| compound | symmetry | theory | formation energy per atom [eV per atom] | experimental value |
|---|---|---|---|---|
| CaCrO4 | I41/a | r2SCAN | -2.50 | CaCrO4 (tetragonal, I41/amd): formation enthalpy -1379 kJ/mol |